Computed values

According to PET-OMat-S (machine-learned potential), orthorhombic RbAlS2 (Ama2) has a volume of 32.9 Å³ per atom. According to HSE06 hybrid DFT, tetragonal LaKF4 (P4/mmm) has a median optical transition energy of 15.66 eV. At the DFT (PBEsol) level, monoclinic ordered HfZr0.5Ti0.5CSi (Pm) (1/1 superlattice) shows a formation energy of -0.83 eV/atom. According to EAM (force field), tetragonal Ta2MoFe (P4/mmm) has a Hill shear modulus of 69.19 GPa, an E_Hill of 184.5 GPa, an elastic constant C11 of 238.0 GPa, an elastic constant C12 of 158.7 GPa, an elastic constant C13 of 149.8 GPa and an elastic constant C33 of 271.5 GPa. According to HSE06 hybrid DFT, monoclinic ordered CaSn2Se1.5S1.5 (P2/c) (2/2 superlattice) has a harmonic average of the effective mass of holes over crystal directions of 0.201 m0. At the HSE06 hybrid DFT level, monoclinic ordered KAu2As0.5P0.5 (Pc) (2/2 superlattice) (remark: doubtful) shows a formation energy of -0.38 eV/atom. According to MACE-MPA-0 (machine-learned potential), Rh3Ir (P63/mmc) has a formation energy of 0.04 eV/atom. According to SevenNet-l3i5 (machine-learned potential), tetragonal TiPtPdAu (I-4m2) has a formation energy of -0.66 eV/atom. According to r2SCAN meta-GGA, hexagonal dysprosium trihydride (P6_3/mmc) has a DOS within ~0.4 eV of EF of 0.922 states/eV per atom, an electron spin polarization in an energy window around EF of -95.33 % and a maximum spin magnetic moment on a single atom of 4.800 μ_B. According to HSE06 hybrid DFT, hexagonal Cs2AgCuTe2 (P-6m2) has a lattice parameter a of 4.705 angstrom, a c of 11.34 angstrom, a crystallographic density Dx of 5.288 g/cm3, an average nearest-neighbor distance of 3.116 angstrom and an average nearest-neighbor distance around Cs (CN = 12) of 3.927 angstrom. According to DFT (PBEsol), tetragonal Ta4FeCo (I422) has a DOS within ~0.4 eV of EF of 1.044 states/eV per atom. According to PET-OMat-S (machine-learned potential), trigonal Ti2Ni3CuGa2 (P3m1) has an elastic constant C44 of 43.15 GPa, an ω_max(Γ) of the simulation cell of 267.4 cm⁻¹, a ν_VRH of 0.329, a polycrystalline longitudinal sound velocity of 5.513 km/s, a vt (polycrystal) of 2.784 km/s and an elastic Debye temperature θD of 389.7 K. According to HLE17, hexagonal TiAlB4 (P6/mmm) (1/1 superlattice) has a DOS within ~0.4 eV of EF of 0.263 states/eV per atom. At the mBEEF level, tetragonal IrSnPb (P4/mmm) (2/2 superlattice) shows a DOS within ~0.4 eV of EF of 0.420 states/eV per atom. At the MACE-MPA-0 (machine-learned potential) level, tetragonal MnCu4ZnGa2 (P4/mmm) shows a bulk modulus K of 107 GPa. According to PET-MAD-S 1.6 (machine-learned potential), orthorhombic NbSiC2 (Pmc2_1) has a formation energy of -0.05 eV/atom.